DFT results

Within PBEsol on HSE06 geometries, Hf-site Au (AuHf) in baddeleyite-type HfO<sub>2</sub> (charge +2, spin 1/2, about C1 symmetry, nucleus: O with 3 Hf at 2.06 to 2.11 Å, 2.59 Å from the atom with the most spin) is found to have a ¹⁷O isotropic hyperfine coupling constant of -9.47 MHz, an anisotropic ¹⁷O hyperfine coupling constant b (A∥ = a + 2b) of -21.6 MHz, a quadrupolar coupling constant χ of oxygen-17 of -1.55 MHz and a Voronoi spin population of the atom of 0.139 electrons.
A surface O atom (bonded to H and Al, and to Al of the adsorbate; donating 2 H bonds to O; 0.3 Å above the adsorbate-free surface's top heavy atom) beside intact adsorbed AlCl3 on hydroxylated α-Al2O3(0001), with 15.3 bridging OH per nm² (coverage 0.73 per nm²) was studied in r2SCAN ΔSCF on r2SCAN+rVV10 geometries (remark: its lab check passed, but had no case like this), where its O 1s XPS peak position on a binding-energy scale zeroed at the adsorbate-free surface's vacuum level and calibrated with one measured line equals 536.79 eV, its O 1s BE shift from the substrate signal equals 2.55 eV, its initial-state component of the O 1s binding energy shift with respect to the substrate line equals 2.08 eV and its final-state contribution to the O 1s core-level shift relative to the substrate peak equals 0.47 eV.
Within PBE0-D3(BJ), the gas-phase reaction SeH(CF3) → Se + CHF3 (remark: not checked against measurements) is found to have a 298 K reaction enthalpy of 144.2 kJ mol⁻¹ and a reaction entropy ΔS<sub>r</sub> (298 K, 1 bar) of 116 J/(mol K).
An O atom (bonded to 3 Ga; 2.57 Å from the defect) at an O vacancy (charge 0; the missing O was bonded to 4 Ga; nearest metals Ga at 1.8 Å, Ga at 2.1 Å, Ga at 2.3 Å, Ga at 2.3 Å and Ga at 3.2 Å) in amorphous InGaO_x (In/Ga = 1/2) was studied in LAK on r2SCAN geometries (remark: such values missed their lab check; a learned potential made the glass), where its ¹⁷O C_Q equals 5.89 MHz.
beta-W-type Nb<sub>3</sub>In (geometry optimized at the r²SCAN level) was studied in r2SCAN + Boltzmann transport with a constant mean free path (remark: this method missed its lab check; the lattice has imaginary phonons at 295 K in one or more functionals; the mean Hall coefficient's sign depends on the scattering that is assumed; the bands' parts of the mean Hall coefficient nearly cancel, so unequal scattering could change even its sign), where its low-field ordinary Hall constant at 295 K (positive if hole-like) equals -0.558 ×10⁻¹⁰ m³/C.
Within r²SCAN, Si-site Sb (SbSi) in zinc-blende Ge<sub>0.5</sub>Si<sub>0.5</sub> (modeled as ordered, charge state q = +1) is found to have an onsite force constant Φ<sub>ii</sub> of the antimony atom along any direction of 12.0 eV/Å².
Within HSE06 on r2SCAN geometries, a Ga atom (neighbours O at 1.80, 1.82 and 1.85 Å; nearest metal In at 2.99 Å; 2.03 Å from the defect) at an O vacancy (charge +1; the missing O was bonded to 3 In and 1 Ga; nearest metals In at 1.7 Å, Ga at 2.0 Å, In at 2.5 Å, In at 2.5 Å and Zn at 3.3 Å) in low-density amorphous structure of InGaZnO<sub>4</sub> at 5.53 grams per cubic centimetre (remark: a learned potential made the glass; this form is never the stable one in HSE06) is found to have a spin-up minus spin-down s-electron count in the atomic PAW sphere of 0.035 electrons, a p contribution to the atom's net spin in its projector augmented-wave (PAW) sphere of 0.062 electrons and a local d spin magnetization in the PAW sphere of 0.016 electrons.
Within optB88-vdW//rev-vdW-DF2, MoCl<sub>4</sub>* + SiCl<sub>3</sub>* -> MoCl<sub>3</sub>* + SiCl<sub>4</sub>* on Si-terminated tetragonal MoSi<sub>2</sub> (112) (remark: this method puts whole depositions too far uphill) is found to have a reaction energy for separately adsorbed reactants and products of -0.53 eV.
Substitutional Sb on the Si site at the interstitial-type Frank partial dislocation in Si [Fd-3m] (Burgers vector 1/3⟨111⟩, line along ⟨110⟩, fault plane (111), core structure: 5/7 ring, with every atom fourfold, one defect per 15.4 Å of line) was studied in HSE06 on r2SCAN geometries (remark: the same calculation in r2SCAN missed its lab check), where its E<sub>b</sub> to the dislocation (E<sub>b</sub> > 0 attractive), E<sub>F</sub> − E<sub>VBM</sub> = 0.19 eV equals 0.46 eV and its E<sub>b</sub> to the dislocation (E<sub>b</sub> > 0 attractive), E<sub>F</sub> − E<sub>VBM</sub> = 0.8 eV equals 0.49 eV.
tetragonal (P42/nmc) ZrO2 with Y on 3.12% of the cation sites and Nb on 3.12% of the cation sites (stress-free, one quasi-random Zr30YNbO64 cell) was studied in r2SCAN+rVV10, where its effective CN of O equals 3.3 and its average bond distance of O to its bonded neighbors equals 2.149 Å.
H<sub>2</sub>F<sub>3</sub>⁻-induced Si–Si cleavage of Si(OH)<sub>3</sub>-SiH<sub>3</sub> in water (cluster model for Si) (3 additional explicit water molecules, 1 M etchant, associative mechanism) was studied in ωB97M-V/SMD//B3LYP-D4 (remark: this method missed its lab check), where its ΔG‡ component at 25 °C from the electronic energy in vacuum equals -56.8 kJ mol⁻¹, its implicit solvation term in ΔG‡ (25 °C) equals 40.6 kJ mol⁻¹, its ΔZPE term of the free-energy barrier ΔG‡ at 25 °C equals 11.9 kJ mol⁻¹, its thermal correction to ΔH‡ at 25 °C (ZPE not included) equals -1.4 kJ mol⁻¹ and its contribution of the entropy of activation to ΔG‡ at 25 °C (−TΔS‡) equals 56.6 kJ mol⁻¹.
the reaction NbH2(Cp)* → NbH2* + (Cp)* on Si-terminated NbSi2(10-12) was studied in harmonic transition-state theory on r2SCAN+rVV10//rev-vdW-DF2 (remark: the same calculation in rev-vdW-DF2 missed its lab check on barriers; the surface itself rearranges; the path may rise further; only an estimate, as no saddle converged; further bonds break past the saddle), where its log10(k<sub>f</sub>/s⁻¹) at 200 °C equals -23.0, its log10(k<sub>f</sub>/s⁻¹) at 300 °C equals -16.8, its log10(k<sub>f</sub>/s⁻¹) at 400 °C equals -12.5 and its lg(k<sub>rev</sub>/s⁻¹) at 300 °C, site-normalised, unit coverages equals -0.4.
The reaction O-H* + Ru(tmm)(CO)3 → O-Ru(CO)3(tmm·H)* (Ru(tmm)(CO)3 = tricarbonyl(trimethylenemethane)ruthenium) at a full inhibitor layer of (dimethylamino)trimethylsilane (bound by SiMe3(NMe2) + H* → SiC3H9* + C2H7N; 3.9 per nm²), less one molecule per cell, on amorphous Ta2O5 with 4.7 OH per nm² (1.27 nm² cell, gas at 10 Pa) was studied in transition-state theory on HSE06-D3(BJ)//r2SCAN+rVV10 (remark: not checked against measurements; one patch of a glass that a learned potential made; the product can fall back, so it assumes a further step that takes 1 s; the slab has a lower form; with estimated vibrations), where its log10 of the net rate per site in s⁻¹ at 150 °C, ignoring competing reactions equals -21.9, its log10 of the net rate per site in s⁻¹ at 250 °C, ignoring competing reactions equals -20.4 and its log10 of the net rate per site in s⁻¹ at 350 °C, ignoring competing reactions equals -19.4.
Within DLPNO-CCSD(T)/CBS//B3LYP-D4 plus ωB97M-V/SMD solvation, the aqueous cleavage of the Ge-Si bond of GeH(OH)2-SiH3 (a cluster model of SiGe) by HF (3 further explicit waters, etchant at 1 mol/L, associative path) (remark: this method missed its lab check; ωB97M-V's barriers for Ge and SiGe are far above those from measured etch rates) is found to have a Gibbs free energy of activation ΔG‡ at 25 °C for the greatest climb from the reactants or any previously reached minimum of 173.2 kJ mol⁻¹ and a lg(k/s⁻¹) per bond from Eyring theory at 25 °C and c(etchant) = 1 mol/L of -17.5.
Within r²SCAN, monoclinic P21/c Hf<sub>0.5</sub>Zr<sub>0.5</sub>O<sub>2</sub> with 9.38% cation-site Sr doping and 4.69% of O sites vacant for charge compensation (stress-free, Zr<sub>15</sub>Hf<sub>14</sub>Sr<sub>3</sub>O<sub>61</sub> SQS supercell, one configuration) (remark: not checked against measurements) is found to have an ε<sub>∞</sub> (mean) of 4.54.
wurtzite Al0.67Sc0.33N with Mg on 8.33% of the cation sites and Ti on 8.33% of the cation sites (stress-free, one quasi-random Al24Sc16Ti4Mg4N48 cell, single domain) was studied in r2SCAN+rVV10 (remark: this method missed its lab check; uncertain, as one strain is very soft), where its piezoelectric tensor component d<sub>31</sub> equals -20.3 pm/V and its piezoelectric tensor component d<sub>15</sub> equals -1.6 pm/V.